Simulation summary

compound  case  theory  remark  result
O-vacancy–H complex near the SiO2/Si0.75Ge0.25(001) interface (Si0.75Ge0.25 strained to Si)  0.4 Å into the a-SiO2 from interface 1  r²SCAN  one site in one model; its depth differs with its charge; the same calculation in HSE06 missed its lab check  transition level above valence band of Si0.75Ge0.25 (+1/0) 0.08 eV
interstitial H near the interface of pseudomorphic Si on Si0.75Ge0.25(001)  interface 1, 6.8 Å deep in Si, 2 bonded Si neighbours when charged +1, 1 when charged -1  r²SCAN  one site in one model; a metastable level in HSE06; the same calculation in HSE06 missed its lab check  transition level above valence band of Si0.75Ge0.25 (0/-1) 0.33 eV